Computed values

compound  space group  system  theory  remark  result
infinite-layer SrCuO2  -  Ca replacing Sr, site fraction 1/8  r²SCAN+SOC  -  density of states within about 0.4 eV of the Fermi level 0.180 states/eV per atom
Li2MgCoN2  No. 160  -  LDA  not the ground state  density of states within about 0.4 eV of the Fermi level 0.494 states/eV per atom; spin polarisation near the Fermi level -3.94 %; largest spin moment on one atom 1.315 μB
Li2AgVS3Se  Cm  -  r²SCAN  -  onset of strong absorption (10 per μm) 2.029 eV; reflectance at 589 nm 23.11 %; refractive index at 589 nm 2.702; extinction coefficient at 589 nm 0.592; refractive index at 193 nm 1.651; extinction coefficient at 193 nm 0.487
Co3AlSi5  No. 2  neutral missing Al atom, 36-atom host supercell, chemical potentials taken from the elemental phases  r²SCAN  -  formation energy 2.02 eV
CsRbPb2Bi2(010) surface  No. 44  7.0 Å thick film  N12  doubtful: it includes the strain energy of another functional's geometry  surface energy 0.12 J/m²
CSi7(100) surface  No. 12  11.2 Å thick film  HSE  -  work function 4.51 eV
Cu3PS4  Pmn21  -  LDA  -  formation energy -0.42 eV per atom
Fe2CoNi(11-20) surface  No. 160  4.9 Å thick film  LDA  doubtful: it includes the strain energy of another functional's geometry  surface energy 3.30 J/m²